r2SCAN gives AgAlSiO4 (space group I-4) a maximum squared thickness-shear coupling factor of 2.9 %, a maximum clamped-film piezoelectric constant e_31,f of 0.30 C m⁻² and a maximum thin-film energy harvesting figure of merit of 1.7 GPa. r2SCAN gives Ba12Cl5F19 (space group P-62m) a maximum squared thickness-shear coupling factor of 0.4 %, a maximum clamped-film piezoelectric constant e_31,f of 0.12 C m⁻² and a maximum thin-film energy harvesting figure of merit of 0.18 GPa. r2SCAN gives Cu3NbTe2S2 (space group Cmm2) a maximum squared thickness-shear coupling factor of 1.7 %, a maximum clamped-film piezoelectric constant e_31,f of 0.17 C m⁻² and a maximum thin-film energy harvesting figure of merit of 0.41 GPa. r2SCAN gives LaSiBO5 (space group P31) a maximum squared thickness-shear coupling factor of 2.1 %, a maximum clamped-film piezoelectric constant e_31,f of 0.60 C m⁻² and a maximum thin-film energy harvesting figure of merit of 3.5 GPa. r2SCAN+U and HSE06 gives NiAsO3 (space group P1) a maximum squared thickness-shear coupling factor of 12.3 %, a maximum clamped-film piezoelectric constant e_31,f of 1.00 C m⁻² and a maximum thin-film energy harvesting figure of merit of 9.2 GPa. r2SCAN gives YCuS2 (space group P2_12_12_1) a maximum squared thickness-shear coupling factor of 0.5 %, a maximum clamped-film piezoelectric constant e_31,f of 0.29 C m⁻² and a maximum thin-film energy harvesting figure of merit of 0.55 GPa. r2SCAN+rVV10 and r2SCAN gives Sb2Se2S (space group R3m) a maximum squared thickness-shear coupling factor of 3.1 %, a maximum clamped-film piezoelectric constant e_31,f of 2.50 C m⁻² and a maximum thin-film energy harvesting figure of merit of 2.9 GPa. r2SCAN gives La2ZnTi2O8 (space group P-4m2) a maximum squared thickness-shear coupling factor of 0.3 %, a maximum clamped-film piezoelectric constant e_31,f of 0.23 C m⁻² and a maximum thin-film energy harvesting figure of merit of 0.24 GPa. r2SCAN predicts that TiMnRhSi (space group F-43m) has a maximum squared thickness-shear coupling factor of 0.6 %, a maximum clamped-film piezoelectric constant e_31,f of 0.71 C m⁻² and a maximum thin-film energy harvesting figure of merit of 1.1 GPa. r2SCAN predicts that TbBS3 (space group Pna2_1) has a maximum squared thickness-shear coupling factor of 2.0 %, a maximum clamped-film piezoelectric constant e_31,f of 0.25 C m⁻² and a maximum thin-film energy harvesting figure of merit of 0.57 GPa. r2SCAN+rVV10 and r2SCAN gives Ba2Ca2BiPO (space group I4mm) a maximum squared thickness-shear coupling factor of 1.3 %, a maximum clamped-film piezoelectric constant e_31,f of 0.40 C m⁻² and a maximum thin-film energy harvesting figure of merit of 0.93 GPa. r2SCAN and HSE06 gives CuAlCr4S8 (space group F-43m) a maximum squared thickness-shear coupling factor of 0.0 %, a maximum clamped-film piezoelectric constant e_31,f of 0.01 C m⁻² and a maximum thin-film energy harvesting figure of merit of 0 GPa. r2SCAN gives CuGaSnS4 (space group I-4) a maximum squared thickness-shear coupling factor of 1.7 %, a maximum clamped-film piezoelectric constant e_31,f of 0.29 C m⁻² and a maximum thin-film energy harvesting figure of merit of 0.86 GPa. r2SCAN predicts that NaTlF4 (space group P3_121) has a maximum squared thickness-shear coupling factor of 0.1 %, a maximum clamped-film piezoelectric constant e_31,f of 0.05 C m⁻² and a maximum thin-film energy harvesting figure of merit of 0.03 GPa. r2SCAN predicts that MoO3 (space group Pc) has a maximum squared thickness-shear coupling factor of 85.6 %, a maximum clamped-film piezoelectric constant e_31,f of 6.45 C m⁻² and a maximum thin-film energy harvesting figure of merit of 50.8 GPa. r2SCAN+rVV10 and r2SCAN gives BaSrMgAsP (space group Cmc21) a maximum squared thickness-shear coupling factor of 6.8 %, a maximum clamped-film piezoelectric constant e_31,f of 0.69 C m⁻² and a maximum thin-film energy harvesting figure of merit of 3.6 GPa.